We ran HSE06 on substitutional fluorine on the oxygen site (F_O) in aragonite-type PbCO3 (Wyckoff position 8d at (0.09, 0.04, 0.82)) and found that its charge-state transition level (+1/-1) referenced to the VBM is 3.37 eV and its charge-state transition level (+1/-1) under the CBM is 1.26 eV.
We ran r2SCAN with HSE06 band edges on S on P's site in Sr3P14 [P21/c] (site 4e at 0.43 0.55 0.82) (remark: further charges may be stable) and found that its charge-state transition level (+1/0) referenced to the VBM is 1.51 eV, its charge-state transition level (+1/0) under the CBM is 1.03 eV, its charge-state transition level (0/-1) referenced to the VBM is 1.73 eV and its charge-state transition level (0/-1) under the CBM is 0.81 eV.
We ran r2SCAN+rVV10 with HSE06 band edges on a cadmium vacancy defect (Vac_Cd) in CdGaSbS [R3m] and found that its charge-state transition level (0/-1) referenced to the VBM is 0.03 eV, its charge-state transition level (0/-1) under the CBM is 0.88 eV, its charge-state transition level (-1/-2) referenced to the VBM is 0.12 eV and its charge-state transition level (-1/-2) under the CBM is 0.79 eV.
We ran r2SCAN+rVV10 with HSE06 band edges on a molybdenum-on-tellurium antisite (Mo_Te) in ZnMoTeO6 [P21212] (remark: further charges may be stable) and found that its charge-state transition level (+2/+1) referenced to the VBM is 2.10 eV, its charge-state transition level (+2/+1) under the CBM is 2.03 eV, its charge-state transition level (+1/0) referenced to the VBM is 2.60 eV, its charge-state transition level (+1/0) under the CBM is 1.53 eV, its charge-state transition level (0/-1) referenced to the VBM is 3.17 eV and its charge-state transition level (0/-1) under the CBM is 0.96 eV.
When substitutional magnesium on the silicon site (Mg_Si) in α-quartz SiO2 is calculated with r2SCAN, the charge-state transition level (-1/-2) referenced to the VBM is 2.46 eV.
We ran HSE06 on F on O's site next to P on Si's site in HfSiO4 [I41/amd] (remark: some electrons of F_O–P_Si(-6) may be the host's own; F_O–P_Si(-6) may not be converged; the host may rearrange around F_O–P_Si(-6)) and found that its charge-state transition level (-4/-6) referenced to the VBM is 6.95 eV and its charge-state transition level (-4/-6) under the CBM is 0.29 eV.
We ran r2SCAN+rVV10 with HSE06 band edges on substitutional nitrogen on the oxygen site (N_O) in α-Bi2O2(SeO3) [Aem2] (Wyckoff position 8d at (0.42, 0.15, 0.17)) and found that its charge-state transition level (+1/0) referenced to the VBM is 0.77 eV, its charge-state transition level (+1/0) under the CBM is 3.29 eV, its charge-state transition level (0/-1) referenced to the VBM is 1.08 eV and its charge-state transition level (0/-1) under the CBM is 2.98 eV.
When Nb on U's site in Tm6UO12 [R-3] is calculated with DD-RSH-CAM (remark: 4f levels left out), the charge-state transition level (+1/0) referenced to the VBM is 1.77 eV, the charge-state transition level (+1/0) under the CBM is 3.53 eV, the charge-state transition level (0/-1) referenced to the VBM is 1.89 eV and the charge-state transition level (0/-1) under the CBM is 3.40 eV.